Calculated properties

the gas-phase abstraction ZrCl4 + CH3 → ZrCl3 + CH3Cl was studied in ωB97X-D3(BJ), where its Hirshfeld charge of Zr in the first product equals 0.58 e, its C-Cl distance (new bond, second product) equals 1.77 Å, its Mayer bond index for the C-Cl bond formed in the second product equals 0.97 and its Hirshfeld partial charge q(C) in the second product equals -0.08 e.